Q: What does HSE give for SnInCu6 in #225 (remark: doubtful: it includes the strain energy of another functional's geometry)?
A: The formation energy from the elements is -0.01 eV/atom.